Simulation summary

Calculations on NbVS2 [Pnma] with r2SCAN yield a ρλ product along the least favorable axis of 324 ×10⁻¹⁶ Ω m².

With r2SCAN, we obtain for Pt<sub>2</sub>TaGa intermetallic [P6<sub>3</sub>/mmc] a per-atom electron population of the occupied Ga(4p) states of 2.5 and an occupied Ga 4p band centre relative to E<sub>F</sub> of -4.64 eV.

With r2SCAN, we obtain for La2Pd5Zn4 [Fmmm] a La 5d contribution to N(E<sub>F</sub>) in states per eV per La atom of 0.81, a La 4f contribution to N(E<sub>F</sub>) in states per eV per La atom of 0.11, a Pd 4d contribution to N(E<sub>F</sub>) in states per eV per Pd atom of 0.13 and a Zn 3d contribution to N(E<sub>F</sub>) in states per eV per Zn atom of 0.009.

Calculations on Sc4IrAu3 [P4/mmm] with r2SCAN yield a CIE L* of 66, a colour parameter a* of 14, a color parameter b* of 11 and a colour coordinate C* (CIELAB) of 18.

Calculations on YGaGe [Cc] with r2SCAN yield an interband part of Im ε(ω) at a photon energy of 0.5 eV of 78, an interband part of Im ε(ω) at a photon energy of 0.75 eV of 47, an interband part of Im ε(ω) at a photon energy of 1 eV of 35, an interband part of Im ε(ω) at a photon energy of 1.25 eV of 31, an interband part of Im ε(ω) at a photon energy of 1.5 eV of 28 and an interband part of Im ε(ω) at a photon energy of 2 eV of 20.

With r2SCAN+rVV10, we obtain for SrPdZrTe3 [P21/m] a plasma frequency of 0.81 eV, a Fermi velocity v<sub>F</sub> (rms) of 2.57 ×10⁵ m/s, a bulk resistivity × electron mean free path of 210 ×10⁻¹⁶ Ω m², a smallest principal plasma frequency of 0.50 eV, a maximum Drude plasma frequency of 1.05 eV and a ρλ product along the best axis of 133 ×10⁻¹⁶ Ω m².

Calculations on AgHf(BO<sub>3</sub>)<sub>2</sub> [C2/c] with r2SCAN yield a cell volume per atom of 10.9 Å3/atom.

With r2SCAN, we obtain for calcium silver fluoride (Ca<sub>3</sub>Ag<sub>2</sub>F<sub>8</sub>) [P2/m] a CBM effective mass of 1.10 m₀.

With r2SCAN, we obtain for Zr2Rh3Ir3 [Pmmm] a cell volume per atom of 15.3 Å3/atom.

Calculations on Sc<sub>6</sub>RhIn<sub>5</sub> intermetallic [Cmmm] with r2SCAN yield an electric field gradient V<sub>zz</sub> at Rh of -4.52 ×10²¹ V/m² and an EFG asymmetry parameter η at the Rh site of 0.12.

With HSE06, we obtain for C<sub>10</sub>H<sub>14</sub>Cl<sub>2</sub>MnN<sub>2</sub>O<sub>2</sub> [P-1] a computed E<sub>g</sub>^dir of 3.86 eV.

Calculations on LiSrTeI [R-3m] with r2SCAN+rVV10 yield a mean net atomic charge of Li from Bader analysis of 0.88 e, a mean net atomic charge of Sr from Bader analysis of 1.51 e, a mean net atomic charge of Te from Bader analysis of -1.62 e and a mean net atomic charge of I from Bader analysis of -0.77 e.